DFT results

crystal  system  functional  remark  result
non-crystalline InGaZnO4  Zn atom (bonded to 6 O at 1.99 to 2.27 Å), defect-free, melt-quenched sample 2  r²SCAN  such values missed their lab check; a learned potential made the glass; the sign means little, as η is near 1  ⁶⁷Zn NMR quadrupolar coupling parameter C_Q 3.0 MHz; electric-field-gradient (EFG) asymmetry η 0.93
amorphous In-Ga-Zn oxide (In:Ga:Zn = 1:1:2)  Zn atom (bonded to 4 O; 2.40 Å from the defect) at an O vacancy (charge 0; the missing O was bonded to 2 In and 2 Zn; nearest metals Zn at 1.7 Å, In at 2.0 Å, In at 2.1 Å, Zn at 2.4 Å and In at 3.2 Å)  LAK on r²SCAN geometries  such values missed their lab check; a learned potential made the glass  ⁶⁷Zn NMR quadrupolar coupling parameter C_Q 27.1 MHz
a-InZnO (In:Zn = 1:3)  Zn atom (bonded to 4 O; 3.98 Å from the defect) at interstitial H (charge -1; as H on metal; nearest metals Zn at 1.7 Å, Zn at 1.8 Å, Zn at 2.5 Å, Zn at 2.6 Å and Zn at 3.0 Å)  LAK on r²SCAN geometries  such values missed their lab check; a learned potential made the glass; usually not the lowest form at this charge; includes a lasting rearrangement of the glass  ⁶⁷Zn NMR quadrupolar coupling parameter C_Q -26.0 MHz
amorphous In-Ga-Zn oxide (In:Ga:Zn = 1:3:2)  Zn atom (bonded to 4 O; 3.49 Å from the defect) at an O vacancy holding one H (charge -1; as H on metal; the missing O was bonded to 1 In, 1 Ga and 2 Zn; nearest metals Zn at 1.4 Å, Ga at 1.6 Å, Zn at 2.3 Å, In at 2.4 Å and Ga at 3.4 Å)  LAK on r²SCAN geometries  such values missed their lab check; a learned potential made the glass; it may ionize in a larger cell; metals trap two of the electrons, and in HSE06 such forms are almost never as stable as charge +1  ⁶⁷Zn NMR quadrupolar coupling parameter C_Q 20.1 MHz
amorphous Ga-Zn oxide (Ga:Zn = 1:5)  Zn atom (bonded to 4 O; 3.33 Å from the defect) at an O vacancy holding two H (charge 0; as two H on metals; the missing O was bonded to 4 Zn; nearest metals Zn at 1.7 Å, Zn at 1.8 Å, Zn at 2.8 Å, Zn at 2.9 Å and Zn at 3.7 Å)  LAK on r²SCAN geometries  such values missed their lab check; a learned potential made the glass  ⁶⁷Zn NMR quadrupolar coupling parameter C_Q 27.0 MHz
amorphous In-Ga-Zn oxide (In:Ga:Zn = 1:1:4)  Zn atom (bonded to 4 O and 1 H; to 5 O without the defect; 1.86 Å from the defect) at an O vacancy holding one H (charge +1; as H on metal; the missing O was bonded to 1 In and 3 Zn; nearest metals Zn at 1.9 Å, Zn at 1.9 Å, Zn at 1.9 Å, In at 2.4 Å and Zn at 3.4 Å)  HSE06 on r²SCAN geometries  such values missed their lab check; a learned potential made the glass  ⁶⁷Zn NMR quadrupolar coupling parameter C_Q 10.6 MHz
amorphous In-Ga-Zn-O (In:Ga:Zn = 1:3:6)  Zn atom (bonded to 4 O; to 5 O without the defect; 2.87 Å from the defect) at interstitial H (charge -1; as H on metal; nearest metals Zn at 1.7 Å, Zn at 1.7 Å, Zn at 2.9 Å, Ga at 3.0 Å and Zn at 3.3 Å)  r²SCAN  such values missed their lab check; a learned potential made the glass; usually not the lowest form at this charge; includes a lasting rearrangement of the glass; the sign means little, as η is near 1  ⁶⁷Zn NMR quadrupolar coupling parameter C_Q -21.9 MHz; electric-field-gradient (EFG) asymmetry η 0.98
amorphous In-Ga-Zn-O (In:Ga:Zn = 5:1:6)  Zn atom (bonded to 4 O; 3.75 Å from the defect) at an O vacancy holding one H (charge -1; as H on metal; the missing O was bonded to 1 In, 1 Ga and 1 Zn; nearest metals In at 1.7 Å, In at 2.0 Å, In at 2.3 Å, Zn at 2.3 Å and Zn at 3.7 Å)  LAK on r²SCAN geometries  such values missed their lab check; a learned potential made the glass; the structure isn't a minimum in HSE06; metals trap two of the electrons, and in HSE06 such forms are almost never as stable as charge +1  ⁶⁷Zn NMR quadrupolar coupling parameter C_Q -15.0 MHz